1. cubic CaVO3 (Pm-3m): PBE density 4.220 g/cm³, mean distance to the nearest neighbour 2.055 Å, lattice constant a 3.796 Å, mean distance from the V site to its 6 nearest neighbours 1.898 Å [observed: a = 3.76 Å (cubic perovskite); CaVO3 (perovskite type, Pnma): density 4.291 g/cm³ (X-ray cell volume)]
2. In4C2Ge (R3m): rev-vdW-DF2 density 6.351 g/cm³, mean distance to the nearest neighbour 2.435 Å, lattice constant a 3.575 Å, lattice constant c 39.39 Å, mean distance from the In site to its first shell of neighbours 2.369 Å
3. CoNiGeS4 (Cm): PBEsol density 4.633 g/cm³, mean distance to the nearest neighbour 2.205 Å, lattice constant a 11.57 Å, lattice constant b 3.404 Å, lattice constant c 5.940 Å, β of the conventional cell 102.5 °
4. TiAlN2 (I-42d): PBEsol density 3.807 g/cm³, mean distance to the nearest neighbour 1.921 Å, lattice constant a 4.510 Å, lattice constant c 8.824 Å, mean distance from the Ti site to its 4 nearest neighbours 1.977 Å
5. HfMoO4 (P4/mmm): PBEsol (remark: not the ground state) density 9.184 g/cm³, mean distance to the nearest neighbour 2.142 Å, lattice constant a 3.514 Å, lattice constant c 4.955 Å, mean distance from the Mo site to its 4 nearest neighbours 2.139 Å
6. cubic Laves phase HfCo2, +2% uniaxial strain parallel to [001]: PBE density 11.93 g/cm³, mean distance to the nearest neighbour 2.564 Å, shortest distance from Hf to its first shell of neighbours 2.847 Å, longest distance from Hf to its first shell of neighbours 2.993 Å, mean transverse strain -0.612 %
7. La2Cu2ZnSn (Pc): PBEsol density 7.421 g/cm³, mean distance to the nearest neighbour 2.632 Å, lattice constant a 6.210 Å, lattice constant b 6.448 Å, lattice constant c 7.926 Å, β of the conventional cell 123.9 °
8. TaVMo2P4 (Pmm2): r2SCAN density 7.841 g/cm³, mean distance to the nearest neighbour 2.443 Å, lattice constant a 3.199 Å, lattice constant b 3.236 Å, lattice constant c 11.20 Å, mean distance from the V site to its 6 nearest neighbours 2.416 Å
9. ZnCd (Fd-3m): PBEsol density 8.131 g/cm³, mean distance to the nearest neighbour 2.868 Å, lattice constant a 6.623 Å, mean distance from the Zn site to its 8 nearest neighbours 2.868 Å
10. CoAl (P-3m1): PBEsol density 5.735 g/cm³, mean distance to the nearest neighbour 2.427 Å, lattice constant a 2.683 Å, lattice constant c 7.982 Å, mean distance from the Al site to its 12 nearest neighbours 2.657 Å [observed: CoAl (Pm-3m): density 6.04 g/cm³ (given as specific gravity)]
11. kesterite Cu2HgSnS4: PBE density 5.424 g/cm³, mean distance to the nearest neighbour 2.372 Å, lattice constant a 5.592 Å, lattice constant c 11.25 Å, shortest distance from Hg to another atom 2.591 Å [observed: Cu2HgSnS4 (tetragonal, I-42m): density 5.56 g/cm³ (experimental density)]
12. body-centered tetragonal In: PBE density 6.930 g/cm³, mean distance to the nearest neighbour 3.355 Å [observed: density 7.31 g/cm³ (A6, 298 K)]